First-principles data

In2Sc3GaN6 (Pm) by DFT (PBEsol) → cell volume per atom 11.4 Å^3/atom
KTlI2 (R-3m) by hybrid DFT (HSE06) → cell volume per atom 45.5 Å^3/atom
CaAg2Se4 (I4_1/a) by DFT (r2SCAN) → cell volume per atom 24.7 Å^3/atom
CBrN (Imm2) by PET-MAD-S 1.6+D3(BJ) (machine-learned potential) → cell volume per atom 24.0 Å^3/atom